According to DFT (LDA), tetragonal ordered Rb$_{0.5}$K$_{0.5}$H (No. 123) (remark: doubtful: it includes the strain energy of another functional's geometry) has an energy relative to the composition-weighted average of KH and RbH in their Fm-3m forms of 9.384 meV atom⁻¹.